Simulation summary

PBEsol on HSE06 geometries run on 4H-carborundum, Ir at an interstitial site (Ir_{i}), 4H polytype, charge +2, spin 1/2, about Cs symmetry, nucleus: Si with 4 C at 1.87 to 1.88 Å, 3.76 Å from the atom with the most spin (remark: this charge is never the stable one; sensitive to the k-mesh) finished: N↑ − N↓ in the atom's Voronoi cell = 0.024 electrons